{"formula": "BiScO4", "sg": "P2/c, #13", "case": "neutral vacancy on the O sublattice (V_O)", "xc": "r²SCAN with the RPA's correction", "RPA-corrected oxygen vacancy formation energy [eV]": 1.60}
{"formula": "Na2Sn2Se3", "sg": "I213", "xc": "r²SCANh", "ΔH_f [eV/atom]": -0.80}
{"formula": "Ca2MnTaO6", "sg": "P21/m, #11", "xc": "r2SCAN", "shear modulus [GPa]": 85, "elastic modulus (E) [GPa]": 217}
{"formula": "Li2Pb2S3", "sg": "P-3m1, #164", "case": "neutral vacancy on the S sublattice (V_S)", "xc": "r²SCAN+rVV10", "net magnetic moment of the vacancy supercell relative to the pristine supercell [μ_B]": 0.00}
{"formula": "Y4AgS2", "sg": "R-3m, #166", "xc": "r2SCAN", "ΔH_f [eV/atom]": -1.32}
{"formula": "(001)-oriented TlPrTe4 surface", "sg": "P4/nbm, #125", "xc": "r2SCAN", "E_surf [J/m^2]": 0.15}
{"formula": "(110)-oriented perovskite bismuth indate surface", "sg": "Pna21, #33", "xc": "HSE06, as a correction to r²SCAN", "remark": "about 0.7 eV more on a face of like energy; a learned potential puts a cut that couldn't be used 0.13 J/m² lower", "EA (HSE06) [eV]": 1.95, "HSE06 ionization potential [eV]": 6.12}
{"formula": "Sc2Co3Ge5", "sg": "Cmc21, #36", "xc": "r2SCAN", "shear modulus [GPa]": 63, "elastic modulus (E) [GPa]": 162}
{"formula": "(312)-oriented dizirconium silicide surface", "sg": "I4/mcm, #140", "xc": "PBEsol", "E_surf [J/m^2]": 2.23}
{"formula": "GaZr6N4", "sg": "Cmcm", "xc": "r2SCAN", "shear modulus [GPa]": 105, "elastic modulus (E) [GPa]": 267}
{"formula": "(130)-oriented V20BeSi4C7 surface", "sg": "Cmm2, #35", "xc": "r2SCAN", "E_surf [J/m^2]": 3.14}
{"formula": "K2NiF4-type dicalcium silicate", "case": "Cu at an interstitial site (Cu_i)", "xc": "the study of a defect (r²SCAN, against HSE06's band edges)", "formation energy of the defect with the Fermi level at mid-gap, under growth conditions that favour it [eV]": 4.81, "mid-gap formation enthalpy ΔH_f of the Cu interstitial (Δμ_Cu = 0 relative to the element) [eV]": 4.81}
{"formula": "Rb2BaCl6", "sg": "P-1, #2", "xc": "r²SCAN+rVV10", "mean atomic volume [Å3/atom]": 31.0}
{"formula": "Ag5Hg4P8Cl5", "sg": "C2/m, #12", "xc": "r²SCAN+rVV10", "total magnetic moment per atom [μB per atom]": 0.00}
{"formula": "(111)-oriented AcCu2Zn9 surface", "sg": "I41/amd, #141", "xc": "r2SCAN", "E_surf [J/m^2]": 1.38}
{"formula": "PbBiNi2O6", "sg": "R3, #146", "xc": "r2SCAN", "total magnetic moment per atom [μB per atom]": 0.08}
{"formula": "Ca2RhZn6", "sg": "R-3m", "case": "(0001) surface", "xc": "r2SCAN", "E_surf [J/m^2]": 0.86}
{"formula": "(103)-oriented Be4Te3Se surface", "sg": "I-42m, #121", "xc": "r²SCAN+rVV10", "E_surf [J/m^2]": 0.79}
{"formula": "GaAlSb2", "sg": "R3m", "case": "(11-20) surface", "xc": "band alignment in G0W0 (on r²SCAN's bands)", "ionization energy (G0W0) [eV]": 5.46, "electron affinity χ at the G_0W_0 level [eV]": 4.27}
{"formula": "YZn3", "sg": "Pnma, #62", "xc": "r2SCAN", "formation energy E_f of the most favorable swap defect between two different elements [eV]": 2.02}
{"formula": "KCdSb", "sg": "P4/nmm, #129", "xc": "HSE06 with spin-orbit coupling", "E_g,dir − E_g (HSE06+SOC) [eV]": 0.00, "E_g(HSE06) − E_g(HSE06+SOC) [eV]": 0.22}
{"formula": "(0001)-oriented Bi2Ga2Te5 surface", "sg": "P-3m1, #164", "xc": "rev-vdW-DF2", "vacuum work function [eV]": 4.89}
{"formula": "(101)-oriented Ca2Pt2Ge surface", "sg": "C2/c, #15", "xc": "LDA", "vacuum work function [eV]": 3.61}
{"formula": "Nd2CuSn6", "sg": "Cmmm", "case": "(101) surface", "xc": "r2SCAN", "E_surf [J/m^2]": 0.85}
{"formula": "Au3Ga(NO2)4(NO3)16", "sg": "P-1", "case": "(1-11) surface", "xc": "r²SCAN+rVV10", "E_surf [J/m^2]": 0.26}
{"formula": "Y4HfN5", "sg": "I4/m", "xc": "r²SCAN+rVV10", "total magnetic moment per atom [μB per atom]": 0.00}
{"formula": "(111)-oriented Cu3HfTe4 surface", "sg": "P-43m, #215", "xc": "r2SCAN", "E_surf [J/m^2]": 0.48}
{"formula": "(210)-oriented K2Hg3Ge2Se8 surface", "sg": "Aea2, #41", "xc": "r²SCAN+rVV10", "E_surf [J/m^2]": 0.37}
{"formula": "Ag7Cd4SnGe4S16", "sg": "P1, #1", "xc": "r²SCANh", "total magnetic moment per atom [μB per atom]": 0.00}
{"formula": "HfAl2", "sg": "Fd-3m, #227", "xc": "r2SCAN", "mean atomic volume [Å3/atom]": 17.1}
{"formula": "Ga5P3Te3", "sg": "Pmm2, #25", "xc": "r²SCAN+rVV10", "mean atomic volume [Å3/atom]": 24.5}
{"formula": "La2BiMn6Rh7O24", "sg": "R-3, #148", "xc": "HSE06", "total magnetic moment per atom [μB per atom]": 0.00}